Simulation summary

[r²SCAN+D3(BJ)] TiPt2S2Se4 (Cm), sheet, 2 layers: hole effective mass (harmonic mean over directions) = 0.362 m_e
[GGA-PBE] BiSb3Se2Te4, nanosheet (remark: doubtful): hole effective mass (harmonic mean over directions) = 0.762 m_e
[GGA-PBE] Na4MgTe2Br2 (I4/mmm): hole effective mass (harmonic mean over directions) = 0.541 m_e, Hill-averaged shear modulus G_H = 13.92 GPa, polycrystalline Young's modulus (Hill) = 34.85 GPa, single-crystal elastic constant C11 = 51.39 GPa, single-crystal elastic constant C12 = 20.99 GPa, single-crystal elastic constant C13 = 12.86 GPa
[r²SCAN] In2Al3As4Sb (Cm): hole effective mass (harmonic mean over directions) = 0.186 m_e